Computed values

bond cleavage in MoO(OH)* yielding MoO* and OH* on a hexagonal MoSi2(10-11) surface terminated by Si atoms was studied in r2SCAN+rVV10//rev-vdW-DF2 (remark: this method puts whole depositions too far uphill), where its energy change of the surface reaction, each species adsorbed on its own equals 0.24 eV. The reaction HF(g) → HF(surface, split or whole) on fluorinated α-Al2O3 (0001) surface with 15.3 bridging F/nm², after uptake of 4.4 HF/nm² (surface unit cell of 1.37 nm²) was studied in HSE06//r2SCAN+rVV10 (remark: not checked against measurements; a rebuilt layer, which a real surface needn't reach), where its ΔE_r averaged over coverage from 0 to this value equals -0.49 eV and its mean energy of reaction for raising the coverage from 2.9 per nm² to this value equals -0.53 eV. Within HSE06 hybrid DFT, an N vacancy in a stack of amorphous ZrO2 sandwiched between TiN(001) electrodes (electrode site coordinated to 6 Ti, 4.2 Å in from interface 1, density per area 8.6×10¹³ cm⁻²) (remark: one site in one model; far spins add noise; not checked against measurements) is found to have a defect formation energy for electrons exchanged with the electrode Fermi level, with respect to N2 molecules of 2.36 eV. the (-5 9 -4)/(-18 7 11) asymmetric tilt grain boundary with a 56.4° misorientation about [111] in fcc Ir was studied in r2SCAN meta-GGA (remark: not checked against measurements; may depend on the cell's size), where its grain boundary formation energy equals 1.42 J/m². Within HSE06 on r2SCAN geometries, an O atom (neighbours In at 2.04 Å (which has 4 O), In at 2.11 Å (6 O), In at 2.15 Å (5 O); 3.33 Å from the defect) at an O vacancy (charge +1; the missing O was bonded to 4 In; nearest metals In at 2.0 Å, In at 2.3 Å, In at 2.6 Å, In at 3.4 Å and In at 3.9 Å) in amorphous InGaO_x (In/Ga = 3/1) (remark: a learned potential made the glass; it may ionize in a larger cell; this form is never the stable one in HSE06) is found to have a local s spin magnetization inside the PAW sphere of 0.005 electrons and a l = 1 projected spin population in the atom's PAW augmentation sphere of 0.049 electrons. An ordered monolayer of the silanetriol C8H20O3Si (O-H* + R-Si(OH)3 → O-Si(OH)2R* + H2O, R = octyl) on α-quartz SiO2(0001) slab with a geminal hydroxyl coverage of 9.7 OH/nm² (coverage 3.25 molecules nm⁻², 2 per surface cell) was studied in optB88-vdW on rev-vdW-DF2 geometries (remark: not checked against measurements; the silanes aren't cross-linked), where its average reaction energy per adsorbate (uncoated surface and gas as reference, negative = favourable) equals -1.29 eV. Within RPBE//r2SCAN+rVV10, initially clean Ge(100)-p(2×2) with buckled dimers after adsorption of 3.1 O atoms per nm² (surface unit cell of 1.28 nm²) (remark: a rebuilt layer, which a real surface needn't reach; r2SCAN+rVV10 missed its lab check on level shifts) is found to have a shift of the vacuum level from the unmodified surface, relative to the potential deep in the slab of 0.07 eV. Within PBEsol on r2SCAN+rVV10 geometries, a free-standing (001) film of 6 cation layers cut from non-polar orthorhombic (Pbcn) Hf0.5Zr0.5O2 (indexed on a 5.0 × 5.7 × 5.2 Å cell, Hf and Zr in alternate planes, with 1 H2O taken up on each face per 28 Å² cell) (remark: not checked against measurements) is found to have an energy above the monoclinic bulk (space group P21/c), with H2O referenced to the free molecule at 0 K of 328.3 meV per cation and a bulk energy difference ΔE, parent phase minus monoclinic (P21/c) phase of 146.6 meV per cation. the dissociation of adsorbed Ru(CH2CHCH2)2 into adsorbed Ru(CH2CHCH2)(CH2CHCH) and H on Ru(0001) was studied in harmonic transition-state theory on rev-vdW-DF2 (remark: this method missed its lab check on barriers; the barrier may be far too high, as the path may not begin at the reactant's lowest pose), where its log10 of the forward rate constant in s⁻¹ at 200 °C equals 9.2, its log10 of the forward rate constant in s⁻¹ at 300 °C equals 9.9, its log10 of the forward rate constant in s⁻¹ at 400 °C equals 10.5 and its log10 of the site-normalized backward rate constant in s⁻¹ at unit coverages, 300 °C equals 4.1. Al(N(CH3)2)(C2H5)2 fragment on the aluminum-terminated Al3Ti(110) surface was studied in rev-vdW-DF2 (remark: this method missed its lab check; some starts fell apart, so it may be short-lived), where its E_ads (negative if bound) equals -1.85 eV and its formation energy (reference phases: Al(s), CH4(g), NH3(g), H2(g)) equals 2.61 eV. host O atom near the interface of a-Al2O3 on a-InGa3Zn2O8 (4.0 Å into the amorphous InGa3Zn2O8 from interface 1, total charge +1, reaction: O-H → H on another O, sought towards the channel's middle) was studied in HSE06 hybrid DFT (remark: one path at one site in one model; not checked against measurements), where its forward activation energy equals 0.05 eV. Within r2SCAN meta-GGA, a Si monovacancy near the interface between SiO2 and Si(110) (4.7 Å into the Si from interface 1, at a site bonded to 4 Si) (remark: one site in one model; one charge is only metastable; a nearby site is lower; a lower state of another sort isn't counted; the same calculation in HSE06 missed its lab check) is found to have a thermodynamic transition level ε(+2/+1) relative to the Si valence band maximum of -0.33 eV and a thermodynamic transition level ε(+1/0) relative to the Si valence band maximum of -0.26 eV. Within PBE0-D3(BJ)//ωB97X-D3(BJ), the gas-phase dissociative electron attachment e⁻ + tBuCHO → CH3C(CH2)(CH3)CHO⁻ (rearranged) + H (parent molecule: 2,2-dimethylpropanal) (remark: not checked against measurements) is found to have a thermochemical reaction threshold ΔE(0 K) of 3.06 eV. InAs (F-43m) with C on 3.7% of the As sites (6.6×10²⁰ cm⁻³) (periodic array of neutral dopants, at the undoped r2SCAN+rVV10 lattice, no spin-orbit coupling) was studied in HSE06 on r2SCAN geometries (remark: not checked against measurements), where its dopant-induced VB edge shift (host-core reference) equals 0.054 eV, its unfolded weight at the valence band edge E_v equals 98 %, its C-projected weight of the valence-band edge equals 2.1 %, its conduction-band shift ΔE_c relative to the undoped crystal, aligned at the host cores equals -0.081 eV, its conduction-band-edge spectral weight after doping equals 96 % and its percentage contribution of carbon to the conduction band minimum (CBM) equals 3.0 %. polar orthorhombic (Pca21) Hf0.5Zr0.5O2 with Y on 6.25% of the cation sites and compensating vacancies on 1.56% of the O sites ((111) film at -1% biaxial strain, one quasi-random Hf15Zr15Y2O63 cell, uniform polarization reversal with the polar and spacer layers swapping roles) was studied in HSE06 on r2SCAN+rVV10 geometries, where its theoretical bandgap energy (at the transition state) equals 5.20 eV. Within DFT-LDA, nitrogen-doped t-HfO2 (P42/nmc), anion-site dopant fraction 3.12%, compensating oxygen-vacancy fraction 1.56% of O sites (Hf32O61N2 supercell, cell shape and volume relaxed to zero stress) (remark: the same calculation in r2SCAN+rVV10 missed its lab check; the tetragonal cell is distorted, and is tetragonal only on average) is found to have a relative energy with respect to the ferroelectric Pca2_1 phase of 48.4 meV per formula unit. Within r2SCAN+rVV10, Si(111), with one Cl on each top Si atom, after adsorbing 1.7 Cl per nm² (1.15 nm² cell) (remark: a rebuilt layer, which a real surface needn't reach; this method missed its lab check on level shifts) is found to have a shift of the vacuum level from the unmodified surface, relative to the potential deep in the slab of 0.19 eV. Within r2SCAN meta-GGA, a Cu atom occupying a Ta lattice site (Cu_{Ta}) in orthorhombic Ta3N5 (8f site, 6-fold N coordination, ⟨d⟩ = 2.09 Å) is found to have a distance between Cu and its nearest neighbor N in the -4 charge state of 1.90 Å and a displacement of Cu from the lattice site in charge state -4 of 0.22 Å. SiH2F2* on the Si-terminated RhSi(011) surface (MnP structure type, axes b < a < c) was studied in r2SCAN+rVV10//rev-vdW-DF2 (remark: the same calculation in rev-vdW-DF2 missed its lab check on binding energies; some starts fell apart, so it may be short-lived), where its Gibbs adsorption energy within the harmonic approximation at 200 °C and 10 Pa equals 0.50 eV, its Gibbs adsorption energy within the harmonic approximation at 300 °C and 10 Pa equals 0.74 eV and its Gibbs adsorption energy within the harmonic approximation at 400 °C and 10 Pa equals 0.98 eV. single Cs adatom on a free-standing pristine 1H-MoS2 monolayer was studied in rev-vdW-DF2 on r2SCAN+rVV10 geometries (remark: the same calculation in r2SCAN+rVV10 missed its lab check), where its binding energy at the global-minimum site with respect to the free atom, positive if bound equals 1.84 eV and its penetration transition-state energy vs. free atom equals 11.56 eV. An ordered monolayer of the amine C4H11N (R-NH2 → RNH2*, R = butyl) on bare monoclinic HfO2(-111) (4.58 molecules per nm², 2 per cell) was studied in BEEF-vdW on rev-vdW-DF2 geometries (remark: not checked against measurements), where its average reaction energy per adsorbate (uncoated surface and gas as reference, negative = favourable) equals -0.97 eV. Within HSE06 on r2SCAN geometries, a Zn atom (bonded to 4 O at 1.93 to 2.12 Å) in melt-quenched amorphous InGaZnO4 (quench rate 270 K/ps) (melt-quench model no. 7, without defects) (remark: such values missed their lab check; a learned potential made the glass) is found to have a ⁶⁷Zn NMR quadrupolar coupling parameter C_Q of 27.0 MHz. Within r2SCAN+rVV10, Mg-doped rutile TiO2 with 1 Mg replacing Ti and 1 O vacancy per 8 formula units (most energetically favorable configuration examined, (110) film epitaxially constrained to the RuO2 lattice, symmetry P1) (remark: not checked against measurements; for one orientation of the dopants) is found to have a theoretical bandgap energy of 2.52 eV. Within binary-encounter-Bethe (BEB) theory on Hartree-Fock orbitals with an ωB97M-V threshold, gaseous NiI (name: nickel monoiodide) (remark: not checked against measurements; its ionization threshold is unsure; Hartree-Fock's electronic state may differ from DFT's) is found to have an ionization rate constant K_iz for Maxwellian electrons at T_e = 2 eV of 6.1e-16 m³/s, an ionization rate constant K_iz for Maxwellian electrons at T_e = 3 eV of 4e-15 m³/s, an ionization rate constant K_iz for Maxwellian electrons at T_e = 5 eV of 2e-14 m³/s and an ionization rate constant K_iz for Maxwellian electrons at T_e = 10 eV of 8.2e-14 m³/s. the reaction Al(CH3CH(CH2)CH3)2Cl* → Al(CH3CH(CH2)CH3)Cl* + CH3CH(CH2)CH3* on Al/Ni-terminated NiAl(110) was studied in harmonic transition-state theory on r2SCAN+rVV10//rev-vdW-DF2 (remark: the same calculation in rev-vdW-DF2 missed its lab check on barriers), where its log10 of the forward rate constant in s⁻¹ at 200 °C equals 9.6, its log10 of the forward rate constant in s⁻¹ at 300 °C equals 10.1, its log10 of the forward rate constant in s⁻¹ at 400 °C equals 10.5, its log10 of the site-normalized backward rate constant in s⁻¹ at unit coverages, 300 °C equals 9.3 and its reactive sticking coefficient at 300 °C (log10) equals 0.0. Within LAK + Boltzmann transport with a constant relaxation time, L10 PtHg (cell and coordinates from the r²SCAN meta-GGA) (remark: the same calculation in r2SCAN missed its lab check on Hall coefficients for a constant mean free path; the mean Hall coefficient's sign depends on the scattering that is assumed) is found to have a normal Hall coefficient at 295 K (low field along a, negative for n-type conduction) of -0.494 ×10⁻¹⁰ m³/C, an ordinary Hall resistivity per unit field ρ_H/B at 295 K for weak B along c (negative for electron-like conduction) of 1.13 ×10⁻¹⁰ m³/C and a direction-averaged initial slope dρ_H/dB of the ordinary Hall resistivity at 295 K (negative if electron-like) of 0.047 ×10⁻¹⁰ m³/C. the Σ5 (310)[001] symmetric tilt coincidence-site-lattice boundary in CsCl-type IrAl with Si occupying the Ir site (segregation site: most compressed Ir, boundary area per solute atom = 0.85 nm²) was studied in r2SCAN meta-GGA (remark: not checked against measurements), where its bulk-to-segregation-site energy difference for the solute, substitutional in bulk IrAl as reference (negative = exothermic segregation) equals -0.59 eV. Within transition-state theory on r2SCAN+rVV10, the reaction Si-N + HF → Si-F + H-N of one molecule with one Si-N bond in Si44N62H26 supercell representing amorphous SiN:H with 20 at% H (at one 1.86 Å bond selected for low product energy, attacked Si coordinated by 4 N, leaving N by 3 Si, Si–N–Si angles of 120° and 128° to the breaking bond) (remark: not checked against measurements; the glass is a bond-switching model; may be several orders of magnitude too high; no tunnelling or back reaction) is found to have a common logarithm of the rate constant in s⁻¹ at T = 25 °C, given a molecule neighboring the bond of 1.5 and a log10 of the reaction rate per bond in s⁻¹ at 25 °C, in equilibrium with the gas at 1 bar of -7.6. Within r2SCAN+rVV10, monoclinic (P21/c) HfO2 with Sm on 12.5% of the cation sites and compensating vacancies on 3.12% of the O sites (stress-free, one quasi-random Hf28Sm4O62 cell) (remark: not checked against measurements) is found to have a pseudocubic short-axis length of 5.154 Å, an intermediate pseudocubic lattice parameter of 5.217 Å and a largest pseudocubic lattice parameter of 5.307 Å. Within HSE06+rVV10 on r2SCAN+rVV10 geometries, single V atom on freestanding 1H-WS2 monolayer with two adjacent S vacancies in the top S layer (remark: the same calculation in r2SCAN+rVV10 missed its lab check) is found to have a binding energy at the global-minimum site with respect to the free atom, positive if bound of 3.72 eV, a penetration transition-state energy vs. free atom of -0.10 eV, a most favorable site energy, adatom on the perfect sheet as reference of -2.20 eV and an energy change from an adatom on the pristine sheet to the transition state for crossing the sheet of 1.42 eV. An O atom (neighbours Ga at 1.86 Å (which has 4 O), In at 2.05 Å (5 O), In at 2.28 Å (6 O), In at 2.57 Å (6 O); 2.08 Å from the defect) at an O vacancy (charge +2; the missing O was bonded to 2 In and 1 Ga; nearest metals In at 2.0 Å, In at 2.2 Å, Ga at 2.3 Å, In at 3.6 Å and Zn at 3.8 Å) in amorphous In-Ga-Zn-O (In:Ga:Zn = 10:1:1) was studied in r2SCAN with a full core hole (remark: such values missed their lab check; a learned potential made the glass; includes a lasting rearrangement of the glass), where its ΔE_onset (O K-edge XAS, relative to the same atom without the defect) equals -0.67 eV and its defect-induced shift of the same atom's O K-edge absorption centroid equals 0.08 eV. Within ωB97M-V//ωB97X-D3(BJ), the gas-phase dissociation AlMe2(NSi2H6)⁺ → AlMe(NSi2H6)⁺ (rearranged) + CH3 (remark: not checked against measurements) is found to have a D(0 K) of 0.85 eV.